compound, symmetry, method, spread of the adsorption energy of H over BEEF-vdW's ensemble [eV], spread of the adsorption energy of S over BEEF-vdW's ensemble [eV], spread of the adsorption energy of H less that of S over BEEF-vdW's ensemble [eV]
SrNi2Sb2 (103) surface, I4/mmm, the study of adsorption in BEEF-vdW (on RPBE's structures), 0.07, 0.17, 0.18